First-principles data

InN (space group #216) by PET-OMat-S (machine-learned potential) => maximum zone-centre phonon frequency ω_max of the modelled cell 540.4 cm^-1
ZrSnSe4, sheet by r2SCAN => work function φ 6.20 eV
MgLiP(10-10) surface (space group #189), 17.0 Å film by HSE06@PBE => calculated smallest direct gap 1.480 eV
Ti2Mo2CN(100) surface (space group #44), 8.4 Å film by PBE => surface energy γ 1.96 J m⁻²
Li4Mg(100) surface (space group #12), 13.7 Å film by WC => average DOS within approximately ±0.2 eV of the Fermi level 0.538 states/eV per atom
AuTlSe2 (space group #119) by PET-OMAD-S (machine-learned potential) => average volume per atom 24.3 Å^3/atom
wurtzite AlN (space group P63mc), (10-10) surface, 10.8 Å film by HSE06@PBE => calculated Eg 3.96 eV [expt.: bulk AlN (adamantine, P63mc): band gap = 6.2 eV (300 K)]
nickeline (NiAs), neutral Va_Ni defect, 32-atom cell by PBEsol => average DOS within approximately ±0.4 eV of the Fermi level 0.565 states/eV per atom
Ge5Si (space group I-4m2), Al substituting for Si, 1 in 5 by PBE => lattice constant a 4.061 Å, c-axis length 17.07 Å, mean distance between the dopant and its 4 nearest neighbours 2.497 Å, change in cell volume per atom 0.786 %
Sc3InN4 (space group #13), Pb_In defect, 1 in 4 by PBEsol => calculated largest spacing between adjacent energy levels near the Fermi level 0.708 eV, calculated highest occupied to lowest unoccupied eigenvalue gap 0.000 eV
Sn3S2Se4 (space group #12), 2D sheet, 1 layer by PBE => calculated Eg 1.06 eV
Hf2VC3 (space group C2/m) by PBE => closest atom–atom distance 2.130 Å
BaSrSi2N4 (space group #36) by PBEsol => E_form -1.30 eV atom⁻¹
MgCdZn2O4 (space group #8) by MACE-MPA-0 (machine-learned potential) => average volume per atom 13.4 Å^3/atom
α-Ti(0001) surface, 9.2 Å film by PBEsol => work function φ 4.55 eV [expt.: work function = 4.45 eV (hcp, (0001) face)]
K2MnV2O7 (space group #113) by HSE06 => calculated largest spacing between adjacent energy levels near the Fermi level 2.861 eV, calculated highest occupied to lowest unoccupied eigenvalue gap 2.861 eV, largest local magnetic moment (spin contribution) 4.433 μ_B
bcc Ta, Zr_Ta defect, 12.5% Zr by PBEsol => average DOS within approximately ±0.4 eV of the Fermi level 1.369 states/eV per atom
WMoSi4, (100) film, about 8 Å thick ({001} on the underlying tetragonal axes), with As for the outermost Si by r2SCAN => average DOS within approximately ±0.2 eV of the Fermi level 0.706 states/eV per atom
InGaO3 (space group #148), neutral In_Ga defect, 40-atom cell by HSE06@PBE => calculated largest spacing between adjacent energy levels near the Fermi level 2.978 eV, calculated highest occupied to lowest unoccupied eigenvalue gap 2.978 eV [expt.: undoped InGaO3 (β-Ga2O3 type, C2/m): band gap = 3.3 eV (approximate)]
CaCu5-type YNi5 by LDA => net magnetization 0.24 μB per atom
CoSi2 (space group #166), Fe_Co defect, under -2.25% of biaxial strain in the (111) plane, 1 in 8 by LDA => average DOS within approximately ±0.4 eV of the Fermi level 0.401 states/eV per atom
orthorhombic V2O5 (space group #59), 2D sheet, 1 layer by PBE+D3(BJ) => average nearest-neighbor distance ⟨dNN⟩ 1.698 Å, separation of the outermost nuclei along the surface normal 4.389 Å, lattice constant a 3.579 Å, lattice parameter b 11.33 Å
GaAlNSb (space group #17) by optB86b-vdW => E_form -0.15 eV atom⁻¹
Al4PSbAs2 (space group #6) by r2SCAN => average volume per atom 23.7 Å^3/atom